r2SCAN gives the Ne interstitial in WCo7 (space group No. 187) a relaxation volume Ω_rel of an interstitial neon atom of 25.1 Å3 and a change in the cell's net magnetic moment due to a single neon interstitial of 6.86 μB.